According to PBEsol ΔSCF on r²SCAN+rVV10 geometries, a surface Cu atom (bonded to 8 Cu, and to Cl of the adsorbate; 0.1 Å above the adsorbate-free surface's top heavy atom; one of 5 alike) beside reacted SiH2Cl2 (split into ClH2Si (on Cu) and Cl (on Cu)) on clean (100) surface of copper (coverage 0.99 per nm²) (remark: its lab check passed, but had no case like this; other products may be lower) has a Cu 2p3/2 BE (vs. E<sub>F</sub>, one-point calibration to experiment) of 932.52 eV and a binding energy offset of the copper 2p3/2 photoemission peak from the substrate's own peak of -0.29 eV.